Simulation summary

1. RaMn2N2 in #164: r2SCAN atomic volume 15.6 A^3/atom